Simulation summary

When a nanosheet of Mo2S2SeTe is calculated with GGA-PBEsol (remark: doubtful), the VBM depth below vacuum is 5.10 eV.
We ran HISS on the (010) facet of niobium vanadium oxide NbVO5 [P2_1/m] (5.5 Å thick film) and found that its VBM depth below vacuum is 8.97 eV.
When a nanosheet of disodium hexachloropalladate is calculated with HSE, the VBM depth below vacuum is 8.87 eV.
We ran rMS-RPBEl on a nanosheet of hafnium titanium platinum selenide HfTiPt2Se8 (remark: doubtful) and found that its VBM depth below vacuum is 5.21 eV.
We ran LDA on a sheet of BiSF [P3m1] (2 layers) (remark: doubtful) and found that its VBM depth below vacuum is 7.11 eV.
When the (100) surface of Ga5P3Sb2 [Imm2] (8.1 Å film) is calculated with MS-B86bl, the VBM depth below vacuum is 4.99 eV.
When the (010) facet of cesium lithium cadmium oxide CsLiCd3O4 [Cm] (3.7 Å thick film) is calculated with r²SCAN, the VBM depth below vacuum is 3.36 eV.
We ran HSE on the (11-20) facet of yttrium nickel zinc oxide Y2NiZnO6 [R-3] (8.1 Å thick film) and found that its VBM depth below vacuum is 7.33 eV.
When the (010) surface of InGaTe3 [Cc] (19.2 Å film) is calculated with GGA-PBEsol, the VBM depth below vacuum is 5.18 eV.
We ran HSE12 on Ag3PSe4(100) [Pmn2_1] (11.8 Å thick film) and found that its VBM depth below vacuum is 5.98 eV.
When the (11-20) facet of rubidium lithium tin fluoride RbLiSnF6 [P312] (10.8 Å thick film) is calculated with GGA-PBEsol, the VBM depth below vacuum is 6.77 eV.
When the (110) facet of cesium rubidium telluride CsRbTe3 [Cmc2_1] (13.7 Å thick film) is calculated with HSE12, the VBM depth below vacuum is 4.52 eV.